r²SCAN gives ordered Hf0.25Ti0.75Si0.5Ge0.5 (Pm) (uniaxial [001] strain of +0.5%) an average volume per atom of 16.0 Å3/atom.

r²SCAN predicts that SnAgSb (P3m1) ((0001) in-plane biaxial strain of +1%) has an average volume per atom of 25.7 Å3/atom.